Pd$_{6}$AgBi$_{2}$ (C2/m) was studied in DFT (r2SCAN), where its V$_{zz}$ at the Ag nucleus equals -4.25 ×10²¹ V/m², its quadrupole asymmetry parameter for silver equals 0.62, its V$_{zz}$ at the Bi nucleus equals -5.11 ×10²¹ V/m², its quadrupole asymmetry parameter for bismuth equals 0.45, its magnitude of C$_{Q}$(Bi) equals 52.1 MHz and its highest NQR transition frequency for Bi equals 8.55 MHz.

Within DFT (r2SCAN), HfFeSn (Cmcm) is found to have a V$_{zz}$ at the Hf nucleus of 3.93 ×10²¹ V/m², a quadrupole asymmetry parameter for hafnium of 0.49, a magnitude of C$_{Q}$(Hf) of 320 MHz, a highest NQR transition frequency for Hf of 66.9 MHz, a V$_{zz}$ at the Fe nucleus of 1.56 ×10²¹ V/m² and a quadrupole asymmetry parameter for iron of 0.04.

Within r2SCAN+rVV10, RbCaVS4 (P21/m) is found to have a V$_{zz}$ at the Rb nucleus of 2.03 ×10²¹ V/m², a quadrupole asymmetry parameter for rubidium of 0.74, a magnitude of C$_{Q}$(Rb) of 6.56 MHz, a highest NQR transition frequency for Rb of 3.57 MHz, a V$_{zz}$ at the Ca nucleus of 2.04 ×10²¹ V/m² and a quadrupole asymmetry parameter for calcium of 0.47.

BaAgAmS$_{3}$ (C2/m) was studied in r2SCAN+rVV10, where its V$_{zz}$ at the Ag nucleus equals -5.42 ×10²¹ V/m², its quadrupole asymmetry parameter for silver equals 0.15, its V$_{zz}$ at the Ba nucleus equals 3.96 ×10²¹ V/m², its quadrupole asymmetry parameter for barium equals 0.21, its magnitude of C$_{Q}$(Ba) equals 22.6 MHz and its highest NQR transition frequency for Ba equals 11.4 MHz.

Cu$_{2}$Zn$_{2}$Ga (C2/m) was studied in DFT (r2SCAN), where its V$_{zz}$ at the Cu nucleus equals -0.94 ×10²¹ V/m², its quadrupole asymmetry parameter for copper equals 0.68, its magnitude of C$_{Q}$(Cu) equals 4.99 MHz, its highest NQR transition frequency for Cu equals 2.68 MHz, its V$_{zz}$ at the Zn nucleus equals 0.98 ×10²¹ V/m² and its quadrupole asymmetry parameter for zinc equals 0.53.

Within r2SCAN+rVV10, SrY$_{5}$Te$_{6}$ (C2/m) is found to have a V$_{zz}$ at the Sr nucleus of -0.60 ×10²¹ V/m², a quadrupole asymmetry parameter for strontium of 0.09, a magnitude of C$_{Q}$(Sr) of 4.41 MHz and a highest NQR transition frequency for Sr of 0.734 MHz.

Within DFT (r2SCAN), Fe$_{7}$Ni (Im$\bar{3}$m) is found to have a V$_{zz}$ at the Ni nucleus of 0.00 ×10²¹ V/m².

Within DFT (r2SCAN), Fe$_{4}$Ni$_{15}$Ru (P4/mmm) is found to have a V$_{zz}$ at the Ru nucleus of 0.47 ×10²¹ V/m², a quadrupole asymmetry parameter for ruthenium of 0.00, a magnitude of C$_{Q}$(Ru) of 5.24 MHz and a highest NQR transition frequency for Ru of 1.57 MHz.

Within DFT (r2SCAN), LaNi$_{6}$In$_{6}$ (Immm) is found to have a V$_{zz}$ at the La nucleus of -5.61 ×10²¹ V/m², a quadrupole asymmetry parameter for lanthanum of 0.59, a magnitude of C$_{Q}$(La) of 27.9 MHz and a highest NQR transition frequency for La of 5.77 MHz.

NbPdCu (I4mm) was studied in DFT (r2SCAN), where its V$_{zz}$ at the Nb nucleus equals -1.88 ×10²¹ V/m², its quadrupole asymmetry parameter for niobium equals 0.00, its magnitude of C$_{Q}$(Nb) equals 14.5 MHz, its highest NQR transition frequency for Nb equals 2.42 MHz, its V$_{zz}$ at the Pd nucleus equals 2.39 ×10²¹ V/m² and its quadrupole asymmetry parameter for palladium equals 0.00.

Within DFT (r2SCAN), Ta$_{4}$InGeC$_{2}$ (P$\bar{6}$m2) is found to have a V$_{zz}$ at the In nucleus of -19.8 ×10²¹ V/m², a quadrupole asymmetry parameter for indium of 0.00, a magnitude of C$_{Q}$(In) of 369 MHz, a highest NQR transition frequency for In of 61.5 MHz, a V$_{zz}$ at the Ge nucleus of -11.3 ×10²¹ V/m² and a quadrupole asymmetry parameter for germanium of 0.00.

Y$_{2}$ScRhAl$_{3}$Si$_{2}$ (Amm2) was studied in DFT (r2SCAN), where its V$_{zz}$ at the Y nucleus equals 2.82 ×10²¹ V/m², its quadrupole asymmetry parameter for yttrium equals 0.37, its V$_{zz}$ at the Sc nucleus equals 1.33 ×10²¹ V/m², its quadrupole asymmetry parameter for scandium equals 0.49, its magnitude of C$_{Q}$(Sc) equals 7.09 MHz and its highest NQR transition frequency for Sc equals 1.48 MHz.

Within DFT (r2SCAN), Zr$_{6}$CoSe$_{2}$ (P$\bar{6}$2m) is found to have a V$_{zz}$ at the Co nucleus of 5.81 ×10²¹ V/m², a quadrupole asymmetry parameter for cobalt of 0.00, a magnitude of C$_{Q}$(Co) of 59.0 MHz, a highest NQR transition frequency for Co of 12.6 MHz, a V$_{zz}$ at the Se nucleus of -5.86 ×10²¹ V/m² and a quadrupole asymmetry parameter for selenium of 0.00.

Nb$_{6}$FeGa$_{2}$ (P$\bar{6}$2m) was studied in DFT (r2SCAN), where its V$_{zz}$ at the Fe nucleus equals 5.95 ×10²¹ V/m², its quadrupole asymmetry parameter for iron equals 0.00, its V$_{zz}$ at the Ga nucleus equals 5.94 ×10²¹ V/m², its quadrupole asymmetry parameter for gallium equals 0.00, its magnitude of C$_{Q}$(Ga) equals 24.5 MHz and its highest NQR transition frequency for Ga equals 12.3 MHz.

potassium strontium carbonate fluoride (KSr(CO$_{3}$)F) (P$\bar{6}$m2) was studied in DFT (r2SCAN), where its V$_{zz}$ at the K nucleus equals -1.92 ×10²¹ V/m², its quadrupole asymmetry parameter for potassium equals 0.00, its magnitude of C$_{Q}$(K) equals 2.79 MHz, its highest NQR transition frequency for K equals 1.40 MHz, its V$_{zz}$ at the Sr nucleus equals -2.68 ×10²¹ V/m² and its quadrupole asymmetry parameter for strontium equals 0.00.

Li$_{4}$RhSiO$_{6}$ (C2) was studied in DFT (r2SCAN), where its V$_{zz}$ at the Rh nucleus equals -17.6 ×10²¹ V/m², its quadrupole asymmetry parameter for rhodium equals 0.33, its V$_{zz}$ at the Si nucleus equals 0.62 ×10²¹ V/m² and its quadrupole asymmetry parameter for silicon equals 0.24.